Simulation summary

Crystal, System, Method, Remark, Result
F-43m SiGe host with zinc incorporated at 1.56% of the germanium lattice positions (3.7×10²⁰ cm⁻³), "atomically ordered alloy, neutral dopants on a regular lattice, r2SCAN cell of the dopant-free crystal, SOC off", TASK on r2SCAN geometries, the same calculation in HSE06 missed its lab check, conductivity effective mass of the undoped host with the same number of holes in the rigid-band model 0.293 m0; unscreened plasma energy Ep for an equal density of holes in the frozen band structure of the undoped crystal 1.86 eV
GaP (F-43m) with Ge on 6.25% of the Ga sites (1.5×10²¹ cm⁻³), "periodic array of neutral dopants, at the undoped r2SCAN lattice, no spin-orbit coupling", r2SCAN, the same calculation in HSE06 missed its lab check; the sampled k-points may miss some valleys, optical effective mass for the same electron doping modelled by a uniform neutralising background instead of dopants 0.401 m0; bare plasma frequency ωp of the dopant-free host with equally many electrons in jellium 2.30 eV
"C-doped BP (F-43m, 3.12% of B sites substituted, 1.3×10²¹ cm⁻³)", "neutral dopants in a periodic supercell, undoped r2SCAN lattice parameters, without SOC", TASK on r2SCAN geometries, the same calculation in HSE06 missed its lab check, optical mass for the same number of electrons added to the frozen bands of the undoped host 0.387 m0; unscreened Drude plasma frequency of the pure host with equivalent rigid-band electron doping 2.19 eV
F-43m GaP host with silicon incorporated at 3.12% of the gallium lattice positions (7.7×10²⁰ cm⁻³), "neutral dopants in a periodic supercell, undoped r2SCAN lattice parameters, without SOC", TASK on r2SCAN geometries, the same calculation in HSE06 missed its lab check; the sampled k-points may miss some valleys, optical effective mass for the same electron doping modelled by a uniform neutralising background instead of dopants 0.402 m0; bare plasma frequency ωp of the dopant-free host with equally many electrons in jellium 1.63 eV
Ge-doped α-Ga2O3 (R-3c) with 6.25% of the Ga sites substituted (2.6×10²¹ cm⁻³), "neutral dopants in a periodic supercell, undoped r2SCAN lattice parameters, without SOC", r2SCAN, the same calculation in HSE06 missed its lab check, optical mass for the same number of electrons added to the frozen bands of the undoped host 0.538 m0; unscreened Drude plasma frequency of the pure host with equivalent rigid-band electron doping 2.58 eV
HfS2 (P-3m1) with N on 5.56% of the S sites (1.7×10²¹ cm⁻³), "bulk layered crystal, periodic array of neutral dopants, at the undoped r2SCAN+rVV10 lattice, no spin-orbit coupling", HSE06 on r2SCAN+rVV10 geometries, this method missed its lab check, conductivity effective mass of the undoped host with the same number of holes in the rigid-band model 0.817 m0; unscreened plasma energy Ep for an equal density of holes in the frozen band structure of the undoped crystal 1.67 eV
Si3Ge (P-4m2) with a substitutional As concentration of 1.9×10²⁰/cm³ (0.521% of Si lattice sites), "ordered alloy, neutral dopants (periodic supercell), site neighbored by 2 Si and 2 Ge, pristine r2SCAN lattice, site symmetry mm2, spin-orbit coupling excluded", TASK on r2SCAN geometries, "the same calculation in HSE06 missed its lab check; another form is close in energy, and other methods may prefer it", optical mass for the same number of electrons added to the frozen bands of the undoped host 0.446 m0; unscreened Drude plasma frequency of the pure host with equivalent rigid-band electron doping 0.763 eV
3C-SiC (F-43m) with S on 3.12% of the C sites (1.5×10²¹ cm⁻³), "periodic array of neutral dopants, at the undoped r2SCAN lattice, no spin-orbit coupling", TASK on r2SCAN geometries, the same calculation in HSE06 missed its lab check, optical mass for the same number of electrons added to the frozen bands of the undoped host 0.385 m0; unscreened Drude plasma frequency of the pure host with equivalent rigid-band electron doping 3.29 eV